- Cu3Ni [Cmmm]: r2SCAN ΔE_f 0.06 eV atom⁻¹